Relaxed structures from a DFT study of the aqueous cleavage of the Ge-Ge bond of Ge(OH)2F-GeH3 (a cluster model of germanium) by water; 3 further explicit waters

They can include metastable forms and fragments. Learned potentials proposed many of the starting structures.

The reactants' complex (1 F, 2 Ge, 13 H and 6 O atoms, singlet), relaxed in B3LYP-D4 in a continuum of water:
22
pbc="F F F"
O -0.982 0.668 1.283
Ge -1.602 -0.725 0.336
O -1.797 -0.234 -1.37
F -3.334 -0.813 0.804
Ge -0.5 -2.83 0.881
O 2.302 -0.285 -0.721
O 0.46 1.155 -2.066
O 1.666 0.25 1.884
O -0.63 2.888 -0.226
H 0.707 0.451 1.754
H -0.996 0.239 -1.711
H 0.75 -2.922 -0.002
H -1.493 -3.957 0.57
H -0.141 -2.781 2.371
H -0.952 1.515 0.757
H 2.122 -0.096 0.235
H -0.225 2.392 -0.977
H 1.188 0.635 -1.629
H 0.75 1.329 -2.974
H 2.057 1.073 2.215
H 2.093 -1.227 -0.826
H -1.442 3.274 -0.587

The products' complex (1 F, 2 Ge, 13 H and 6 O atoms, singlet), relaxed in B3LYP-D4 in a continuum of water:
22
pbc="F F F"
O -0.417 1.634 -1.614
Ge -0.799 -0.016 -2.07
O -2.35 -0.654 -1.552
F -0.899 0.022 -3.825
Ge 2.858 0.632 0.695
O -2.151 -0.607 1.152
O 0.464 -1.197 -1.659
O 0.091 -2.113 0.988
O -1.29 1.999 0.891
H -0.715 1.823 -0.675
H -2.405 -0.676 -0.558
H 2.818 0.619 -0.843
H 4.103 1.405 1.167
H 2.928 -0.815 1.216
H -2.814 -0.947 1.772
H -1.62 1.091 1.098
H 0.837 -1.783 1.514
H 1.361 -0.821 -1.72
H 0.301 -1.841 0.067
H -1.356 -1.198 1.231
H 1.592 1.311 1.24
H -0.536 2.131 1.487

An intermediate (1 F, 2 Ge, 13 H and 6 O atoms, singlet), relaxed in B3LYP-D4 in a continuum of water:
22
pbc="F F F"
O 0.914 -1.561 0.252
Ge 0.048 -0.222 1.167
O 0.469 1.459 0.526
F 1.689 -0.048 2.233
Ge -1.176 -0.605 3.24
O 1.672 -0.854 -2.25
O -1.39 -0.239 -0.082
O -1.744 1.087 -2.33
O 0.75 1.522 -2.005
H 1.73 -1.776 0.732
H 1.256 1.773 1
H -0.511 -1.759 4.013
H -1.111 0.677 4.09
H -2.647 -0.957 2.951
H 1.43 -1.177 -1.338
H 2.637 -0.923 -2.305
H -1.709 0.53 -1.494
H -1.987 -0.982 0.088
H -0.234 1.41 -2.285
H -1.96 0.473 -3.049
H 0.689 1.568 -0.972
H 1.185 0.605 -2.182

An intermediate (1 F, 2 Ge, 13 H and 6 O atoms, singlet), relaxed in B3LYP-D4 in a continuum of water:
22
pbc="F F F"
O -2.852 -1.703 -1.003
Ge -2.076 -0.864 0.339
O -0.6 -1.557 0.989
F -3.275 -0.978 1.613
Ge 1.208 -1.574 -1.714
O 0.306 2.011 1.064
O 2.169 1.974 -0.682
O 0.82 0.107 2.67
O -1.816 0.867 0.026
H -2.231 -1.86 -1.737
H 0.068 -1.638 0.214
H 0.44 -1.575 -3.111
H 2.106 -0.292 -2.066
H 2.321 -2.631 -2.143
H 0.549 1.294 1.771
H 1.049 2.009 0.347
H 2.126 1.132 -1.187
H 2.074 2.674 -1.348
H 0.403 0.196 3.542
H 0.3 -0.586 2.194
H -0.531 1.669 0.627
H -2.557 1.325 -0.406

An intermediate (1 F, 2 Ge, 13 H and 6 O atoms, singlet), relaxed in B3LYP-D4 in a continuum of water:
22
pbc="F F F"
O 0.175 -1.596 0.417
Ge 0.278 0.002 1.273
O 0.872 1.299 0.156
F 1.975 -0.293 1.918
Ge -0.962 0.456 3.322
O 0.66 -1.417 -2.316
O -1.768 0.265 0.202
O -1.551 0.144 -2.461
O 2.554 0.594 -1.917
H 0.874 -2.184 0.75
H 0.137 1.747 -0.293
H -1.868 -0.755 3.579
H 0.052 0.648 4.458
H -1.792 1.725 3.088
H 0.488 -1.57 -1.358
H 1.4 -0.767 -2.305
H -2.269 -0.337 -2.899
H -2.198 1.111 0.406
H -1.731 0.22 -0.798
H -0.754 -0.447 -2.531
H 2.031 0.873 -1.128
H 3.399 0.28 -1.561
